DFT results

| crystal | system | functional | remark | result |
|---|---|---|---|---|
| β-Si₃N₄(0001) with mixed NH₂ (6.0 per nm²) and NH (6.0 per nm²) termination | reaction N-Hf(NEtMe)3* + N2H4 → N-Hf(NEtMe)2(NHNH2)* + HNEtMe (co-reactant's ligand exchange; following N-H* + Hf(NEtMe)4 → N-Hf(NEtMe)3* + HNEtMe; the grafted Hf is bonded to one NH and one NH2 of the surface), 1.50 nm² cell | r²SCAN+rVV10 | - | TS distance between the H and N atoms that become bonded 1.30 Å; TS distance between the Hf and N atoms that become bonded 2.37 Å; TS bond length of the N–H bond that is cleaved 1.30 Å; TS bond length of the Hf–N bond that is cleaved 2.28 Å; lower bound on the TS imaginary frequency 1158 1/cm |
| bare TiN(100) | reaction HfCp(NMe2)3 → C11H22HfN3* + H* (by C-H scission, with the H going to the surface's N; HfCp(NMe2)3 = (cyclopentadienyl)tris(dimethylamido)hafnium), 1.16 nm² cell | r²SCAN+rVV10 | crowded by its periodic images | H–N separation at the saddle point for the bond that forms 1.19 Å; dTS(C–H) of the bond cleaved in the reaction 1.46 Å; lower limit of the transition-state imaginary frequency 752 1/cm |